Computed values

DFT-PBE run on rhombohedral Zn2Hg2Se2TeS(11-20) surface (R3m, #160), 4.3 Å film finished: mean nearest-neighbor separation = 2.448 Å, z_max − z_min of the slab's atomic positions = 2.799 Å, closest atom–atom distance = 2.272 Å